Compound  Symmetry  Case  Method  Remark  Result
monoclinic SnIn2CaTe4  P2/m, no. 10  Mg_{In} (site 2 of 2), 1/8 substitution  PBEsol  -  average DOS within approximately ±0.4 eV of the Fermi level 0.386 states/eV per atom
monoclinic Pb5S3Se2(1 0 0) slab  C2/m, no. 12  12.2 Å thick  HSEsol+SOC  -  calculated minimum vertical band gap 1.171 eV
tetragonal CuAgScY(1 1 0) slab  P4mm, no. 99  9.5 Å thick  PBEsol  -  γ_surf 1.19 J/m2
SrRh4P3  P4/mmm  neutral Rh vacancy, 32-atom cell, from the pure elements  rVV10  doubtful: it includes the strain energy of another functional's geometry  formation enthalpy 1.50 eV
trigonal Cd2RaAs2(11-20) slab  P-3m1, no. 164  9.1 Å thick  r²SCAN+rVV10  -  EA 3.25 eV
gadolinium chromate(V) zircon(1 1 0) slab  -  5.1 Å thick  HSE06  -  ionisation energy 6.75 eV
AgAt  F-43m  neutral At vacancy, 32-atom cell  HSE06  -  calculated widest band gap in the vicinity of the Fermi level 0.566 eV; calculated occupied-unoccupied gap 0.000 eV
tetragonal Co2FeScC  P4/mmm, no. 123  Al_{Co}, 1/12 substitution  HSE06  -  average DOS within approximately ±0.4 eV of the Fermi level 0.213 states/eV per atom; spin polarisation in the vicinity of the Fermi level -30.03 %; net μ_spin per cell 27.93 μ_B; highest spin magnetic moment among all atomic sites 2.467 μ_B